First-principles data

chalcopyrite lithium gallium telluride | r2SCAN+rVV10 | formation energy: -0.7 eV/atom
Fe₄Ir₄B (iron iridium boride) (P4/mmm, no. 123) | r2SCAN | magnetic moment: 0.0 Bohr magnetons per atom
intermetallic Li₃Tl (Fm3̄m, no. 225) | r2SCAN | formation energy: -0.3 eV/atom
Na₂Ca₃Sb₄ (sodium calcium antimonide) (P2₁/c, no. 14) | r2SCAN+rVV10 | mean atomic volume: 29 A^3/atom
Y2Cr3O12 (R3) | r2SCAN+U | crystal density: 3.16 g cm⁻³
SrCaMgIn7 (Pmm2) | r2SCAN | mean atomic volume: 28 A^3/atom
Mn₃NiC (manganese nickel carbide) (Pm3̄m, no. 221) | r2SCAN | crystal density: 6.63 g cm⁻³ | signed distance to the hull of all other phases (positive above): 133 meV atom⁻¹ | atomisation energy per atom: 4.42 eV/atom | DOS(EF): 0.49 per eV per atom
LiLaTi₂O₆ (lithium lanthanum titanium oxide) (R3, no. 146) | r2SCAN | mean atomic volume: 13 A^3/atom